Task: estimate the DFT (PBEsol) result for Y₂GaScInN₅ (Cm).
Answer: isotropic aggregate VS 2.611 km/s and Debye temperature from elastic wave velocities 354.1 K

Task: estimate the DFT (PBEsol) result for Bi₂CuRuO₆ (R3) (remark: not the ground state).
Answer: isotropic aggregate VS 1.740 km/s and Debye temperature from elastic wave velocities 246.8 K

Task: estimate the PET-OMat-S (machine-learned potential) result for Ca3SnPb2Te6 (C2/m).
Answer: isotropic aggregate VS 1.930 km/s and Debye temperature from elastic wave velocities 197.9 K

Task: estimate the HISS result for Al₂Ga₂In₃As₇ (I-4m2).
Answer: isotropic aggregate VS 2.862 km/s and Debye temperature from elastic wave velocities 325.1 K

Task: estimate the DFT (PBEsol) result for Cd₃MgS₂Se₂ (Fmm2).
Answer: isotropic aggregate VS 1.861 km/s and Debye temperature from elastic wave velocities 211.2 K

Task: estimate the vdW-DF2 result for ordered NbW₀.₅Mo₀.₅ (Pmmm).
Answer: isotropic aggregate VS 2.509 km/s and Debye temperature from elastic wave velocities 320.9 K

Task: estimate the DFT (PBEsol) result for InGaAlN3 (Cm).
Answer: isotropic aggregate VS 3.923 km/s and Debye temperature from elastic wave velocities 564.8 K

Q: What does Stillinger-Weber (force field) give for Cd₆Se₃STe₂ (C2)?
A: The isotropic aggregate VS is 2.172 km/s and the Debye temperature from elastic wave velocities is 233.8 K.

Q: What does HSE03 give for AlAgMgTe₃ (Cm)?
A: The isotropic aggregate VS is 1.793 km/s and the Debye temperature from elastic wave velocities is 188.8 K.

Task: estimate the HSE06 hybrid DFT result for CuRuMoW (Pmm2).
Answer: isotropic aggregate VS 2.481 km/s and Debye temperature from elastic wave velocities 345.0 K

Q: What does DFT (PBEsol) give for Al₂GaN₃ (Imm2)?
A: The isotropic aggregate VS is 5.191 km/s and the Debye temperature from elastic wave velocities is 777.5 K.

Task: estimate the DFT (PBEsol) result for ordered ScSi₀.₅Ge₀.₅ (Amm2).
Answer: isotropic aggregate VS 3.961 km/s and Debye temperature from elastic wave velocities 497.5 K